transition-state theory on optB88-vdW//r²SCAN+rVV10 predicts that Mo(CO)6 adsorbed on a full inhibitor layer of butanal (bound by butanal → C4H7O* + ½ H2; 4.0 per nm²), less one molecule per cell, on pristine W(110) (1.48 nm² periodic slab, gas held at 10 Pa) (remark: not checked against measurements; with estimated vibrations) has a log₁₀ of the equilibrium fractional surface coverage of the undissociated molecule at 250 °C, reactions excluded of -7.3.
transition-state theory on rev-vdW-DF2//r²SCAN+rVV10 gives bis(ethylcyclopentadienyl)ruthenium adsorbed on a full inhibitor layer of trimethoxy(propyl)silane (bound by Si(nPr)(OMe)3 → SiC5H13O2* + CH2O* + ½ H2; 2.0 per nm²) on pristine Mo(110) (1.54 nm² periodic slab, gas held at 10 Pa) (remark: not checked against measurements; with estimated vibrations) a log₁₀ of the equilibrium fractional surface coverage of the undissociated molecule at 250 °C, reactions excluded of -8.6.
transition-state theory on rev-vdW-DF2//r²SCAN+rVV10 predicts that tetrakis(dimethylamido)hafnium adsorbed on a full inhibitor layer of aniline (bound by aniline → C6H6N* + H*; 4.5 per nm²), less one molecule per cell, on clean (001) surface of C54-type TiSi2 (1.57 nm² periodic slab, gas held at 10 Pa) (remark: not checked against measurements; other bonds change too; the slab has a lower form; with estimated vibrations) has a log₁₀ of the equilibrium fractional surface coverage of the undissociated molecule at 250 °C, reactions excluded of -8.5.
transition-state theory on rev-vdW-DF2//r²SCAN+rVV10 predicts that (dimethylamino)trimethylsilane adsorbed on hydroxylated (-111) surface of monoclinic HfO2 with terminal and bridging OH coverages of 2.3 and 2.3 nm⁻², respectively (1.31 nm² periodic slab, gas held at 10 Pa) (remark: not checked against measurements) has a log₁₀ of the equilibrium fractional surface coverage of the undissociated molecule at 250 °C, reactions excluded of -7.5.